Si0.5Ge0.5(100)-(2×1), with one Cl on each dimer atom versus amorphous SiO2 with 4.1 OH per nm², initial uptake of Ge2H6 with no inhibitor, 10 Pa precursor partial pressure
functional: transition-state theory on HSE06-D3(BJ)//r²SCAN+rVV10 (no better than guessing on published processes)
remark: r2SCAN+rVV10 missed its lab check on sticking probabilities; first steps on ideal surfaces, not a film's selectivity; one patch of a glass that a learned potential made; the limits are for a further step that takes 1 s or no time; the slab has a lower form; this approach missed its lab check on selectivity; uptake on Cl-terminated SiGe may be too low
lower bound of the base-10 logarithm of the relative uptake rate on chlorine-terminated SiGe versus SiO2 at 400 °C: -4.1
lower bound of the base-10 logarithm of the relative uptake rate on chlorine-terminated SiGe versus SiO2 at 500 °C: -5.3
lower bound of the base-10 logarithm of the relative uptake rate on chlorine-terminated SiGe versus SiO2 at 600 °C: -6.2
upper bound on log10 of the uptake rate ratio of Cl-terminated SiGe to SiO2 at 400 °C: 1.2
upper bound on log10 of the uptake rate ratio of Cl-terminated SiGe to SiO2 at 500 °C: 1.1
upper bound on log10 of the uptake rate ratio of Cl-terminated SiGe to SiO2 at 600 °C: 1.0